{"formula": "Li2LaGeN3", "sg": "C2/m", "xc": "HSE", "volume per atom [A^3/atom]": 15}
{"formula": "NaAgBeSiS₄", "sg": "No. 20", "case": "(110) slab", "xc": "r²SCAN", "ionization energy [eV]": 6.2}
{"formula": "K₂PbSnI₂Cl₄", "sg": "No. 14", "xc": "G0W0@r2SCAN (with r2SCAN's spin-orbit coupling added)", "theoretical E_g^dir (G0W0+SOC) [eV]": 2.73, "theoretical G0W0+SOC direct–fundamental gap difference [eV]": 0.00}
{"formula": "SrCaW₂O₈", "sg": "No. 82", "xc": "r²SCAN", "bulk modulus B [GPa]": 78}
{"formula": "SrRh₂B₂", "sg": "No. 70", "case": "(111) slab, slab: large", "xc": "RPBE", "H adsorption energy (RPBE) [eV]": -0.61, "N adsorption energy (RPBE) [eV]": -1.10, "RPBE adsorption energy of H relative to that of N [eV]": 0.49}
{"formula": "Ca₁₁LaCd₁₀As₉Se₉", "sg": "No. 8", "xc": "r2SCAN+rVV10", "volume per atom [A^3/atom]": 25}
{"formula": "GdSn₂₃O₄₇F", "sg": "No. 38", "xc": "r²SCAN", "remark": "the magnetic order is undecided", "total magnetic moment per atom [μB/atom]": 0.1}
{"formula": "HgZn₃Te₄", "sg": "No. 121", "xc": "r²SCAN", "formation energy [eV/atom]": -0.5}